Computed values

At the optB88-vdW level, Al<sub>5</sub>P<sub>2</sub>As<sub>2</sub>Sb [R3m, No. 160] shows a theoretical E<sub>g</sub>^dir of 0.747 eV. According to optB88-vdW, YInSTe [R3m, No. 160] (remark: doubtful) has an electron effective mass of 0.72 m₀. According to PET-OMat-S (machine-learned potential), Cd<sub>5</sub>S<sub>2</sub>Se<sub>3</sub> [R3m, No. 160] (remark: without LO-TO splitting) has an ω<sub>max</sub>(Γ) of 272 cm⁻¹. According to DFT (LDA), BaSrAs<sub>2</sub> [P-6m2, No. 187] has a theoretical band gap E<sub>g</sub> of 0.00 eV. According to PET-OMat-S+D3(BJ) (machine-learned potential), CdZn<sub>3</sub>SeTe<sub>3</sub> [Amm2, No. 38] (remark: without LO-TO splitting) has an ω<sub>max</sub>(Γ) of 198 cm⁻¹. According to PET-MAD-S 1.6 (machine-learned potential), Sn<sub>2</sub>S<sub>3</sub>Se [Ima2, No. 46] (-2% biaxial strain in the (001) plane) has an average lattice thermal conductivity at 300 K of 5.565 W m⁻¹ K⁻¹ and a directionally averaged lattice thermal conductivity at 300 K without isotope scattering of 5.672 W m⁻¹ K⁻¹. According to AK13, Sr<sub>2</sub>SnS<sub>3</sub> [C2/c, No. 15] has an average high-frequency dielectric constant of 5.347 and a direction-averaged n(0) of 2.312. At the Hartree-Fock level, YCuOTe [P4/nmm, No. 129] (at 5 GPa) shows a theoretical E<sub>g</sub>^dir of 8.576 eV. According to PET-OMAD-S (machine-learned potential), TaW<sub>2</sub>N<sub>3</sub> [P31m, No. 157] has a lowest ω<sub>opt</sub>(Γ) (< 0 if imaginary) of 34.37 cm⁻¹. Experimentally, Ca2Nb2O7 (phase not stated) has a band gap of 4.3 eV (powder). At the CAM-B3LYP level, Ca2Nb2O7 [C2/m] shows a theoretical band gap E<sub>g</sub> of 8.92 eV. According to DFT-HSE06, TaMoW<sub>8</sub> [P-1, No. 2] has an electronic density of states near the Fermi level (within about 0.2 eV) of 0.304 states/eV per atom. At the vdW-DF3-opt2 level, La<sub>2</sub>Rh<sub>4</sub>NiPdB<sub>2</sub> [I4/mmm, No. 139] shows a V/N of 15.3 Å3/atom. At the DFT-PBEsol level, FeCo<sub>4</sub>Ga<sub>3</sub> [P4/mmm, No. 123] shows an electronic density of states near the Fermi level (within about 0.2 eV) of 0.516 states/eV per atom, a spin polarisation of the electronic states near the Fermi level of 12.59 %, a Hill shear modulus of 83.15 GPa, a Young's modulus (Voigt–Reuss–Hill average) of 219.5 GPa, a c<sub>11</sub> of 265.0 GPa and a c<sub>12</sub> of 174.5 GPa. At the AM05 level, Ir2Cu3 [C2/m] shows a theoretical band gap E<sub>g</sub> of 0.00 eV. At the DFT-r2SCAN level, Ca2InSbO6 [C2/m] (remark: without LO-TO splitting) shows an ω<sub>max</sub>(Γ) of 747 cm⁻¹. At the rVV10 level, Ag<sub>2</sub>HfBr<sub>2</sub>Cl<sub>4</sub> [C2/m, No. 12] shows a V/N of 26.9 Å3/atom.